Computed values

We ran r²SCAN on Ti₃Mo₄C₇ [#160] and found that its net magnetization is 0.00 μB per atom.

We ran ensemble Monte Carlo (on r2SCAN's valleys corrected by HSE06) on CsSi₃As₃ [#31] (bands: hse06, direction: fastest, kelvin: 300, field: 100, length: 50) (remark: with couplings borrowed from higher states) and found that its electron drift mobility in the field direction from Monte Carlo simulation is 360 cm² V⁻¹ s⁻¹.